First-principles data

According to GGA-PBE, Ga substituting for Sn in NbSnS2 [P63/mmc] (1 in 8) has a lattice constant a of 3.341 Å, a c lattice constant of 17.52 Å, an average distance from the dopant site to its 2 nearest neighbors of 2.805 Å and a change in average atomic volume of -0.509 %.